We ran PET-OMat-S (machine-learned potential) on Li9NSe3 in Pm-3m and found that its arithmetic mean of the Voigt and Reuss shear moduli is 29.63 GPa, its polycrystalline Young's modulus (Hill) is 71.27 GPa, its C$_{11}$ is 72.13 GPa, its C$_{12}$ is 23.82 GPa, its C$_{44}$ is 33.97 GPa and its ν$_{H}$ is 0.203.
We ran rVV10 on SnSTe in P3m1, #156 and found that its DOS near E$_{F}$ (about ±0.2 eV) is 0.409 states/eV per atom.